Cs3RbAuBr3 (Amm2) by DFT (r2SCAN) -> Rb–neighbour distance averaged over the 6 closest atoms 3.544 Å
CsRbO$_2$ (C222$_1$) by DFT (r2SCAN) -> Rb–neighbour distance averaged over the 6 closest atoms 2.907 Å